## rutile MgF2 [No. 136], (110) surface, 13.1 Å film
HSE results
valence band maximum below the vacuum level: 10.53 eV

## Mn6ScGe6 [No. 191], arsenic-for-germanium substitution (As_Ge) (site 3 of 3), 1 in 18
PET-OMat-S (machine-learned potential) results
energy of substitution: -0.14 eV

## VSrNaF6 [No. 149], neutral native vanadium interstitial, 27-atom cell
PBE0 results
calculated largest Eg near the Fermi energy: 2.788 eV
calculated highest occupied to lowest unoccupied eigenvalue gap: 0.000 eV
net spin magnetisation per cell: 11 μB
largest local spin magnetic moment μ_spin: 2.458 μB

## PtPd5Yb2 [No. 139]
GGA-PBEsol results
speed of sound (longitudinal, polycrystalline): 4.047 km s⁻¹
polycrystalline transverse sound velocity: 2.016 km s⁻¹
Debye temperature ΘD from the average sound velocity: 264.7 K